germanium, Ta_Ge, charge +1, Ta relaxed off the site, like an interstitial beside a vacancy, no free-carrier scattering
functional: PBEsol (partly with r²SCAN force constants) + T-matrix and Boltzmann transport
remark: the same calculation in r2SCAN missed its lab check on dopants that give free carriers; from a small supercell, whose images affect the defect strongly; the host's gap nearly or wholly closes in this functional; the force constants are rough; sensitive to a small gap between the defect's levels
κ_lat(300 K) at a defect concentration of 1×10¹⁷ cm⁻³: 49.7 W/(m·K)
κL at room temperature with 1 × 10¹⁸ defects/cm³: 48.0 W/(m·K)
κL at room temperature with 1 × 10¹⁹ defects/cm³: 38.7 W/(m·K)
lattice contribution to the thermal conductivity at room temperature with 1 × 10²⁰ defects per cm³: 19.3 W/(m·K)

4H-silicon carbide (P63mc), Zn_i, 4H polytype, neutral, 1e20 defects/cm³, averaged over directions
functional: PBEsol (partly with r²SCAN force constants) + T-matrix and Boltzmann transport
remark: the same calculation in r2SCAN missed its lab check; from a small supercell, whose images affect the defect strongly
κ_lat at room temperature with boundary scattering (L = 20 nm): 23.6 W/(m·K)
κ_lat at room temperature with boundary scattering (L = 100 nm): 47.8 W/(m·K)
κ_lat at room temperature with boundary scattering (L = 1000 nm): 76.0 W/(m·K)

gallium(III) nitride, Co_Ga, charge +2, no free-carrier scattering, 1e20 defects/cm³
functional: r²SCAN + T-matrix and Boltzmann transport
remark: this method missed its lab check on dopants that give free carriers; the defect's scattering is probably a little low; the change in the bonds probably reaches beyond the atoms calculated
phonon thermal conductivity normal to the c-axis at room temperature: 163 W/(m·K)
phonon thermal conductivity parallel to the c-axis at room temperature: 157 W/(m·K)

AlSb (F-43m), Co on Al's site, charge -1, 3 unpaired electrons, no free-carrier scattering
functional: PBEsol (partly with r²SCAN force constants) + T-matrix and Boltzmann transport
remark: the same calculation in r2SCAN missed its lab check on dopants that give free carriers; the defect's scattering is probably a little low; leaves out scattering by the defect's spin or reorientation
κ_lat(300 K) at a defect concentration of 1×10¹⁷ cm⁻³: 40.8 W/(m·K)
κL at room temperature with 1 × 10¹⁸ defects/cm³: 40.7 W/(m·K)
κL at room temperature with 1 × 10¹⁹ defects/cm³: 39.7 W/(m·K)
lattice contribution to the thermal conductivity at room temperature with 1 × 10²⁰ defects per cm³: 32.9 W/(m·K)
κL at room temperature with 1 × 10²¹ defects/cm³: 16.7 W/(m·K)

rutile stannic oxide (P42/mnm), Be_Sn, charge -2, Be relaxed off the site, no free-carrier scattering, averaged over directions
functional: r²SCAN + T-matrix and Boltzmann transport
remark: this method missed its lab check on dopants that give free carriers; the defect's scattering is probably a little low
κ_lat(300 K) at a defect concentration of 1×10¹⁷ cm⁻³: 47.1 W/(m·K)
κL at room temperature with 1 × 10¹⁸ defects/cm³: 46.7 W/(m·K)
κL at room temperature with 1 × 10¹⁹ defects/cm³: 43.1 W/(m·K)
lattice contribution to the thermal conductivity at room temperature with 1 × 10²⁰ defects per cm³: 27.8 W/(m·K)
κL at room temperature with 1 × 10²¹ defects/cm³: 11.0 W/(m·K)

C (Fd-3m), Ba on C's site, charge -2, no free-carrier scattering
functional: HSE06 (partly with r²SCAN force constants) + T-matrix and Boltzmann transport
remark: the same calculation in r2SCAN missed its lab check on dopants that give free carriers; from a small supercell, whose images affect the defect strongly
κ_lat(300 K) at a defect concentration of 1×10¹⁷ cm⁻³: 2570 W/(m·K)
κL at room temperature with 1 × 10¹⁸ defects/cm³: 2370 W/(m·K)
κL at room temperature with 1 × 10¹⁹ defects/cm³: 1490 W/(m·K)
lattice contribution to the thermal conductivity at room temperature with 1 × 10²⁰ defects per cm³: 422 W/(m·K)

zinc(II) selenide, H_Se, charge +1, H relaxed off the site, no free-carrier scattering, 1e20 defects/cm³
functional: PBEsol (partly with r²SCAN force constants) + T-matrix and Boltzmann transport
remark: the same calculation in r2SCAN missed its lab check on dopants that give free carriers; the defect's scattering is probably a little low
LTC at room temperature with the defect modelled solely by changes in interatomic force constants: 9.10 W/(m·K)

gallium(III) arsenide, Ta_Ga, charge +1, 1 unpaired electron, no free-carrier scattering, 1e20 defects/cm³
functional: r²SCAN + T-matrix and Boltzmann transport
remark: this method missed its lab check on dopants that give free carriers; leaves out scattering by the defect's spin or reorientation; the force constants are rough; sensitive to a small gap between the defect's levels
phonon thermal conductivity at room temperature with the defect's mass mismatch but unchanged force constants: 27.0 W/(m·K)

gallium(III) phosphide, Ru_Ga, charge +1, no free-carrier scattering, 1e20 defects/cm³
functional: r²SCAN + T-matrix and Boltzmann transport
remark: this method missed its lab check on dopants that give free carriers; the defect's scattering is probably a little low
LTC at room temperature with the defect modelled solely by changes in interatomic force constants: 80.9 W/(m·K)

α-aluminum oxide, C_Al, charge -1, no free-carrier scattering, averaged over directions
functional: HSE06 (partly with r²SCAN force constants) + T-matrix and Boltzmann transport
remark: the same calculation in r2SCAN missed its lab check on dopants that give free carriers; the defect's scattering is probably a little low
κ_lat(300 K) at a defect concentration of 1×10¹⁷ cm⁻³: 37.3 W/(m·K)
κL at room temperature with 1 × 10¹⁸ defects/cm³: 37.2 W/(m·K)
κL at room temperature with 1 × 10¹⁹ defects/cm³: 35.9 W/(m·K)
lattice contribution to the thermal conductivity at room temperature with 1 × 10²⁰ defects per cm³: 28.3 W/(m·K)
κL at room temperature with 1 × 10²¹ defects/cm³: 14.7 W/(m·K)

β-Ga2O3 (C2/m), Cd on Ga's site, octahedral Ga site, charge -1, no free-carrier scattering, averaged over directions
functional: HSE06 (partly with r²SCAN force constants) + T-matrix and Boltzmann transport
remark: the same calculation in r2SCAN missed its lab check on dopants that give free carriers; the defect's scattering is probably a little low
κ_lat(300 K) at a defect concentration of 1×10¹⁷ cm⁻³: 16.2 W/(m·K)
κL at room temperature with 1 × 10¹⁸ defects/cm³: 16.2 W/(m·K)
κL at room temperature with 1 × 10¹⁹ defects/cm³: 15.9 W/(m·K)
lattice contribution to the thermal conductivity at room temperature with 1 × 10²⁰ defects per cm³: 13.7 W/(m·K)
κL at room temperature with 1 × 10²¹ defects/cm³: 8.52 W/(m·K)

indium(III) nitride, As_N, neutral, averaged over directions
functional: r²SCAN + T-matrix and Boltzmann transport
remark: this method missed its lab check
κ_lat(300 K) at a defect concentration of 1×10¹⁷ cm⁻³: 117 W/(m·K)
κL at room temperature with 1 × 10¹⁸ defects/cm³: 115 W/(m·K)
κL at room temperature with 1 × 10¹⁹ defects/cm³: 98.8 W/(m·K)
lattice contribution to the thermal conductivity at room temperature with 1 × 10²⁰ defects per cm³: 57.0 W/(m·K)
κL at room temperature with 1 × 10²¹ defects/cm³: 21.5 W/(m·K)

bromellite (beryllia), B_i, charge +3, no free-carrier scattering, 1e20 defects/cm³, averaged over directions
functional: r²SCAN + T-matrix and Boltzmann transport
remark: this method missed its lab check on dopants that give free carriers; the defect's scattering is probably a little low
κ_lat at room temperature with boundary scattering (L = 20 nm): 37.4 W/(m·K)
κ_lat at room temperature with boundary scattering (L = 100 nm): 71.3 W/(m·K)
κ_lat at room temperature with boundary scattering (L = 1000 nm): 110 W/(m·K)

beta-silicon nitride (P63/m), Se_N, 2c (on the threefold axis) N site, charge -1, no free-carrier scattering, averaged over directions
functional: r²SCAN + T-matrix and Boltzmann transport
remark: this method missed its lab check on dopants that give free carriers; the defect's scattering is probably a little low; may not be converged in the phonon mesh; rough, as it's largely extrapolated to long waves; this method makes the pure crystal's conductivity far too high
κL at room temperature with 1 × 10²¹ defects/cm³: 27.2 W/(m·K)

wurtzite AlN (P63mc), C on N's site, charge +5, C relaxed off the site, like an interstitial beside a vacancy, no free-carrier scattering, 1e20 defects/cm³, averaged over directions
functional: HSE06 (partly with r²SCAN force constants) + T-matrix and Boltzmann transport
remark: the same calculation in r2SCAN missed its lab check on dopants that give free carriers; the force constants are rough
phonon thermal conductivity at room temperature with the defect's mass mismatch but unchanged force constants: 339 W/(m·K)

magnesia, Zn_i, neutral, 1e20 defects/cm³
functional: r²SCAN + T-matrix and Boltzmann transport
remark: this method missed its lab check
lattice thermal conductivity at room temperature with defect scattering from force-constant changes only (defect mass neglected): 30.6 W/(m·K)

c-indium(III) oxide, Na_In, C2-symmetric In site, charge -2, no free-carrier scattering, 1e20 defects/cm³
functional: HSE06 (partly with r²SCAN force constants) + T-matrix and Boltzmann transport
remark: the same calculation in r2SCAN missed its lab check on dopants that give free carriers; the defect's scattering is probably a little low; the change in the bonds probably reaches beyond the atoms calculated
LTC at room temperature with the defect modelled solely by changes in interatomic force constants: 11.1 W/(m·K)

ZnInGaO4 (R3m), Ag on Zn's site, ordered model, charge +1, no free-carrier scattering, 1e20 defects/cm³
functional: HSE06 (partly with r²SCAN force constants) + T-matrix and Boltzmann transport
remark: the same calculation in r2SCAN missed its lab check on dopants that give free carriers; the defect's scattering is probably a little low; the real, disordered material conducts heat much less well
phonon thermal conductivity normal to the c-axis at room temperature: 19.9 W/(m·K)
phonon thermal conductivity parallel to the c-axis at room temperature: 14.8 W/(m·K)

monoclinic HfO2 (P21/c), Au on Hf's site, charge -3, Au relaxed off the site, like an interstitial beside a vacancy, no free-carrier scattering, 1e20 defects/cm³, averaged over directions
functional: HSE06 (partly with r²SCAN force constants) + T-matrix and Boltzmann transport
remark: the same calculation in r2SCAN missed its lab check on dopants that give free carriers; the defect's scattering is probably a little low; the host's anharmonic force constants fit less well than usual
κ_lat at room temperature with boundary scattering (L = 20 nm): 4.06 W/(m·K)
κ_lat at room temperature with boundary scattering (L = 100 nm): 5.46 W/(m·K)
κ_lat at room temperature with boundary scattering (L = 1000 nm): 7.20 W/(m·K)